DFT results

Crystal & Symmetry & Functional & Highest longitudinal piezoelectric constant e [C/m2] & Largest longitudinal piezoelectric modulus d [pC/N] & Maximum shear piezoelectric response d_shear [pC/N] & Hydrostatic piezoelectric strain coefficient (magnitude) [pC/N] & max. longitudinal piezo voltage constant g [mV m/N] & (k_t²)_max [%] \\
\hline
MgTiSiO5 & Cc & r²SCAN & 9.06 & 78.7 & 76.8 & 51.1 & 53.1 & 41.9 \\
AsBrHg3S4 & P63mc, no. 186 & r²SCAN & 0.24 & 12.8 & 11.4 & 9.9 & 150 & 3.0 \\
GaLa5Se8 & I-4, no. 82 & r²SCAN+rVV10 and r²SCAN & 0.72 & 14.2 & 31.6 & 0.0 & 50.4 & 1.9 \\
ordered Mg0.5Cd0.5Se & P3m1, no. 156 & r²SCAN+rVV10 and r²SCAN & 0.38 & 8.9 & 13.2 & 0.1 & 115 & 2.4 \\
GaIrS2Sn & Cm, no. 8 & r²SCAN & 0.55 & 2.6 & 6.6 & 3.7 & 17.2 & 1.0 \\
AsIn3Se3 & Pmn21, no. 31 & r²SCAN+rVV10 and r²SCAN & 0.28 & 6.7 & 15.0 & 1.3 & 68.4 & 1.3 \\
tricalcium silicate (Ca3SiO5) & P63mc, no. 186 & r²SCAN & 0.94 & 10.4 & 12.0 & 1.9 & 76.3 & 4.9 \\
BaCuF7Fe & Cc, no. 9 & r²SCAN+U and HSE06 & 0.31 & 7.9 & 9.9 & 2.8 & 84.1 & 1.2 \\
C14H20Cl2N2Na2O7S2 & C2, no. 5 & r²SCAN+rVV10 and r²SCAN & 0.07 & 4.1 & 7.5 & 0.3 & 121 & 0.5 \\
GaVO4 & Pnc2 & r²SCAN & 3.92 & 75.2 & 194 & 5.0 & 114 & 21.3 \\
Cr2MnO6Ti & R3, no. 146 & r²SCAN+U and HSE06 & 0.95 & 4.5 & 8.4 & 0.7 & 32.6 & 1.9 \\
cadmium sulfide (CdS) & P63mc, no. 186 & r²SCAN+rVV10 and r²SCAN & 0.45 & 9.5 & 15.1 & 0.1 & 111 & 2.6 \\